Calculated properties

1. the gas-phase dissociative electron attachment e⁻ + SnCl2(NMe3) → SnCl(NMe3) + Cl⁻: B2GP-PLYP-D3(BJ)//ωB97X-D3(BJ) (remark: not checked against measurements) 0 K thermochemical limit for the reaction 0.64 eV
2. the gas-phase dissociative ionization e⁻ + BMe2(NHMe) → BMe2⁺ + NHMe + 2 e⁻: B2GP-PLYP-D3(BJ)//ωB97X-D3(BJ) (remark: not checked against measurements) 0 K thermochemical limit for the reaction 11.52 eV
3. dissociative electron capture by gaseous Cr(CO)6 to form the Cr(CO)5⁻ anion and neutral CO: r²SCAN-D4//ωB97X-D3(BJ) (remark: not checked against measurements) 0 K thermochemical limit for the reaction -0.49 eV
4. Cl-loss channel forming MoCl4(OH)⁻ in DEA to gaseous MoCl5(OH): B2GP-PLYP-D3(BJ)//ωB97X-D3(BJ) (remark: not checked against measurements) 0 K thermochemical limit for the reaction -2.26 eV
5. the gas-phase dissociative ionization e⁻ + ZnMe(NEtMe) → ZnMe⁺ + NEtMe + 2 e⁻: ωB97M-V//ωB97X-D3(BJ) (remark: not checked against measurements) 0 K thermochemical limit for the reaction 10.24 eV
6. ionizing electron–HfCl(OH)2 collision producing HfCl(OH) + OH⁺ + 2e in the gas phase: r²SCAN-D4//ωB97X-D3(BJ) (remark: not checked against measurements; the spin-orbit correction may lower a closed shell slightly too much) 0 K thermochemical limit for the reaction 18.73 eV
7. gas-phase DEA pathway from C2H5I to the fragment anion CH3⁻ and its neutral counterpart CH2I, parent molecule: iodoethane: ωB97M-V//ωB97X-D3(BJ) (remark: not checked against measurements) 0 K thermochemical limit for the reaction 3.77 eV
8. the gas-phase dissociative electron attachment e⁻ + SnMe2F → SnMe2 + F⁻: PBE0-D3(BJ)//ωB97X-D3(BJ) (remark: not checked against measurements) 0 K thermochemical limit for the reaction 0.78 eV
9. formation of the OsCl⁺/O⁻ ion pair in electron collisions with free OsOCl molecules: CCSD(T)//ωB97X-D3(BJ) (remark: not checked against measurements; some of this molecule's thresholds have a large triples correction) 0 K thermochemical limit for the reaction 13.32 eV
10. gas-phase ion-pair formation e⁻ + NiCp2 → NiCp⁺ + Cp⁻ + e⁻: PBE0-D3(BJ)//ωB97X-D3(BJ) (remark: not checked against measurements) 0 K thermochemical limit for the reaction 8.51 eV
11. gas-phase dissociative ionization e⁻ + Si(NMe2)2(OiPr) → Si(NMe2)(OiPr)⁺ + NMe2 + 2 e⁻: B2GP-PLYP-D3(BJ)//ωB97X-D3(BJ) (remark: not checked against measurements) 0 K thermochemical limit for the reaction 9.65 eV
12. Cl-loss channel forming Si(NCO)⁻ in DEA to gaseous SiCl(NCO): B2GP-PLYP-D3(BJ)//ωB97X-D3(BJ) (remark: not checked against measurements) 0 K thermochemical limit for the reaction 3.17 eV
13. the gas-phase dissociative electron attachment e⁻ + HfCl3(NHtBu) → HfCl2(NHtBu)⁻ + Cl: r²SCAN-D4//ωB97X-D3(BJ) (remark: not checked against measurements) 0 K thermochemical limit for the reaction 4.60 eV
14. formation of the SeO⁺/Cl⁻ ion pair in electron collisions with free SeOCl molecules: CCSD(T)//ωB97X-D3(BJ) (remark: not checked against measurements) 0 K thermochemical limit for the reaction 8.57 eV
15. dissociative electron ionisation of an isolated WCl5(NH2) molecule giving neutral WCl4(NH2), Cl⁺ and 2 outgoing electrons: PBE0-D3(BJ)//ωB97X-D3(BJ) (remark: not checked against measurements) 0 K thermochemical limit for the reaction 14.92 eV
16. the gas-phase dissociative electron attachment e⁻ + HfCl(OEt) → HfCl + OEt⁻: r²SCAN-D4//ωB97X-D3(BJ) (remark: not checked against measurements; the spin-orbit correction may lower a closed shell slightly too much) 0 K thermochemical limit for the reaction 3.77 eV
17. gas-phase dissociative electron attachment e⁻ + InMe(SiH3) → In(SiH3) + CH3⁻: B2GP-PLYP-D3(BJ)//ωB97X-D3(BJ) (remark: not checked against measurements) 0 K thermochemical limit for the reaction 1.21 eV
18. the gas-phase dissociative ionization e⁻ + SbOF3 → SbF3⁺ + O + 2 e⁻: r²SCAN-D4//ωB97X-D3(BJ) (remark: not checked against measurements) 0 K thermochemical limit for the reaction 13.81 eV
19. the gas-phase dissociative electron attachment e⁻ + CHFBrI → CFBrI + H⁻: r²SCAN-D4//ωB97X-D3(BJ) (remark: not checked against measurements) 0 K thermochemical limit for the reaction 3.13 eV
20. C(OH)⁺ + O + 2e⁻ channel in electron ionization of gaseous HOCO, parent molecule: hydroxyformyl radical: r²SCAN-D4//ωB97X-D3(BJ) (remark: not checked against measurements) 0 K thermochemical limit for the reaction 15.02 eV
21. OH⁺ + Pd + 2e⁻ fragmentation channel of gas-phase Pd(OH) under electron ionization: PBE0-D3(BJ)//ωB97X-D3(BJ) (remark: not checked against measurements) 0 K thermochemical limit for the reaction 15.26 eV
22. F-loss channel forming Sn(NH2)⁻ in DEA to gaseous SnF(NH2): ωB97M-V//ωB97X-D3(BJ) (remark: not checked against measurements) 0 K thermochemical limit for the reaction 4.72 eV
23. the gas-phase dissociative ionization e⁻ + SnH3I → SnH2I + H⁺ + 2 e⁻: CCSD(T)//ωB97X-D3(BJ) (remark: not checked against measurements) 0 K thermochemical limit for the reaction 16.71 eV
24. the gas-phase dissociative ionization e⁻ + nPrOH → C2H5⁺ + CH2OH + 2 e⁻, parent molecule: 1-propanol: PBE0-D3(BJ)//ωB97X-D3(BJ) 0 K thermochemical limit for the reaction 11.63 eV
25. the gas-phase dissociative electron attachment e⁻ + MoF → Mo⁻ + F: r²SCAN-D4//ωB97X-D3(BJ) (remark: not checked against measurements) 0 K thermochemical limit for the reaction 4.50 eV
26. Cl⁻ production by DEA to gas-phase TiCl2(NH2) with TiCl(NH2) as the neutral fragment: B2GP-PLYP-D3(BJ)//ωB97X-D3(BJ) (remark: not checked against measurements) 0 K thermochemical limit for the reaction 1.34 eV
27. gas-phase dissociative electron attachment e⁻ + AlCpH2 → AlCpH⁻ (rearranged) + H: r²SCAN-D4//ωB97X-D3(BJ) (remark: not checked against measurements) 0 K thermochemical limit for the reaction 2.25 eV
28. gas-phase dissociative electron attachment e⁻ + InMe2(SMe) → InMe(SMe) + CH3⁻: CCSD(T)//ωB97X-D3(BJ) (remark: not checked against measurements) 0 K thermochemical limit for the reaction 2.63 eV
29. AsO(OH)⁺ + O + 2e⁻ channel in electron ionization of gaseous AsO2(OH): r²SCAN-D4//ωB97X-D3(BJ) (remark: not checked against measurements) 0 K thermochemical limit for the reaction 13.43 eV
30. gas-phase dissociative attachment (e + Ga(OAc) → OAc + Ga⁻): ωB97M-V//ωB97X-D3(BJ) (remark: not checked against measurements; an atom's spin-orbit lowering may be too small) 0 K thermochemical limit for the reaction 4.58 eV
31. gas-phase dissociative ionization e⁻ + TeEtF → TeF + C2H5⁺ + 2 e⁻: ωB97M-V//ωB97X-D3(BJ) (remark: not checked against measurements) 0 K thermochemical limit for the reaction 10.20 eV
32. formation of the CHBr⁺/Cl⁻ ion pair in electron collisions with free CHClBr molecules: ωB97M-V//ωB97X-D3(BJ) (remark: not checked against measurements) 0 K thermochemical limit for the reaction 9.06 eV